Relaxed structures from a DFT study of a free-standing (-101) film of 8 cation layers cut from monoclinic (P21/c) ZrO2; with 3 H2O taken up on each face per 35 Å² cell

They can include metastable forms, forms that only their symmetry keeps from distorting, and reference structures, such as a clean host or a free molecule. Many lattices were held, and may come from another functional. Learned potentials proposed many of the starting structures, and made any amorphous part.

A film (12 H, 38 O and 16 Zr atoms), relaxed in r2SCAN+rVV10:
66
Lattice="5.2336 0 0 0 6.7597 0 0 0 33.6" pbc="T T F"
H 1.241 2.976 7.021
O 3.705 3.414 7.739
O 0.969 2.495 7.81
H 4.626 3.023 7.755
H 3.882 4.394 7.846
H 4.513 6.54 7.814
O 4.293 5.855 8.452
H 0.697 5.189 8.726
O 1.629 4.932 8.904
H 4.689 1.521 9.082
Zr 2.252 2.891 9.427
O 3.99 1.448 9.752
O 1.516 0.942 9.863
Zr 2.888 6.194 10.005
O 3.514 4.238 10.536
O 0.9 3.122 10.923
Zr 0.278 1.147 11.54
O 1.267 5.895 11.689
O 3.953 6.435 11.829
Zr 4.974 4.413 11.998
O 4.293 2.469 12.599
O 1.694 1.334 12.953
Zr 2.378 6.129 13.507
O 1.337 4.142 13.663
O 3.888 4.65 13.86
Zr 2.843 2.659 14.037
O 3.527 0.694 14.628
O 0.899 6.328 14.898
Zr 0.228 4.376 15.499
O 1.27 2.388 15.659
O 3.959 2.882 15.869
Zr 5.008 0.888 16.025
O 4.345 5.69 16.645
O 1.732 4.574 16.875
Zr 2.389 2.617 17.497
O 1.347 0.627 17.648
O 3.888 1.117 17.864
Zr 2.84 5.889 18.022
O 3.499 3.932 18.641
O 0.884 2.818 18.869
Zr 0.225 0.853 19.483
O 1.26 5.622 19.646
O 3.949 6.121 19.866
Zr 4.997 4.133 20.016
O 4.349 2.166 20.611
O 1.719 1.057 20.871
Zr 2.361 5.858 21.497
O 1.338 3.857 21.672
O 3.873 4.364 21.844
Zr 2.889 2.362 22.001
O 3.463 0.381 22.623
O 0.83 6.081 22.905
Zr 0.249 4.073 23.492
O 1.361 2.073 23.661
O 4.12 2.543 23.726
Zr 4.904 0.579 24.053
H 1.92 2.113 24.449
O 4.228 5.347 24.631
H 3.309 5.013 24.759
O 1.653 4.335 24.974
H 1.46 5.177 25.425
O 0.987 0.324 25.743
O 3.434 0.976 25.824
H 2.454 0.646 25.852
H 3.391 1.925 25.997
H 0.542 0.154 26.579
